[HSE06 ΔSCF on r2SCAN geometries] diamond cubic Si (space group Fd-3m), Al on Si's site, charge -1, atom: Si with 3 Si at 2.34 Å and 1 Al at 2.41 Å, 2.4 Å from the defect (remark: such values missed their lab check; one k-point can split like atoms by about 0.3 eV; the frozen core may make Si's shifts 10 to 20% too large): ΔEB(Si 2p) relative to the perfect crystal = -0.86 eV
[r2SCAN meta-GGA] Ga₂O₃ (amorphous), O atom (bonded to 3 Ga; 2.47 Å from the defect) at an O vacancy (charge 0; the missing O was bonded to 3 Ga; nearest metals Ga at 1.6 Å, Ga at 1.6 Å, Ga at 3.0 Å, Ga at 3.1 Å and Ga at 3.8 Å) (remark: not checked against measurements; a learned potential made the glass; with the core hole its sign may differ): O 1s binding energy shift in the initial-state approximation, relative to the O mean in the pristine film = 0.04 eV, O 1s binding energy shift without final-state effects, relative to the same atom in the absence of the defect = 0.01 eV
[ωB97X-D3(BJ)] insertion reaction Ti(CH₃)Cl₃ + SiH₂ → Ti(SiH₂CH₃)Cl₃ in the gas phase: Hirshfeld charge on Ti in the product = 0.34 e, Hirshfeld charge on Si in the product = 0.22 e
[DFT (PBEsol)] Gd-doped wurtzite AlN with Gd on 25% of cation sites, zero stress, single Al₃₆Gd₁₂N₄₈ SQS, lowest-energy unconstrained switching path found, 48 f.u. reversed (remark: not checked against measurements): ferroelectric switching barrier = 58.6 meV per formula unit